DFT results

formula & symmetry & theory & result \\
\hline
WNiB & Cmcm & r2SCAN+rVV10 & mean density of states in a window of roughly ±0.2 eV centred on E$_F$ 0.474 states/eV per atom \\
BiSb$_3$Si$_2$O$_{10}$ & P1 & MACE-MPA-0+D3(BJ) (machine-learned potential) & bulk modulus B 71 GPa \\